r2SCAN run on InIrSe3 in C2/m, No. 12, at 600 K finished: frequency below which phonons contribute 50% of κ_L in 100 nm grains = 44 cm⁻¹, frequency below which phonons contribute 90% of κ_L in 100 nm grains = 101 cm⁻¹